1. nickel zirconium oxide (Ni2ZrO4) (space group C2/c, No. 15): PBE+U maximum atom-resolved spin moment 1.810 μB
2. barium copper iron oxide (Ba2CuFe2O5) (space group Immm, No. 71): PBE+U maximum atom-resolved spin moment 3.660 μB
3. Ta2NbCo8Al intermetallic (space group P3m1, No. 156): GGA-PBE maximum atom-resolved spin moment 0.630 μB
4. PdNiAg2 (space group Pmmm), +0.8% biaxial strain in the (010) plane: GGA-PBEsol maximum atom-resolved spin moment 0.427 μB, strain energy 0.456 meV/atom, average in-plane stress (σ_xx + σ_yy)/2 (tensile > 0) 0.707 GPa
5. GdZnPO (space group R-3m, No. 166), +1% uniaxial strain along [1-100], other dimensions held: GGA-PBE maximum atom-resolved spin moment 6.877 μB
6. lead vanadium oxide (PbVO3) (space group P4mm, No. 99), spins alternating (110) planes: GGA-PBE maximum atom-resolved spin moment 1.039 μB
7. bismuth iron aluminum oxide (Bi2FeAlO6) (space group R3, No. 146), +1% uniaxial strain along [0001]: GGA-PBE maximum atom-resolved spin moment 3.717 μB, strain energy 0.391 meV/atom, uniaxial stress (+ tensile, − compressive) 1.399 GPa
8. Pd2NiCd (space group Pmm2), spins alternating (001) planes: GGA-PBE maximum atom-resolved spin moment 0.380 μB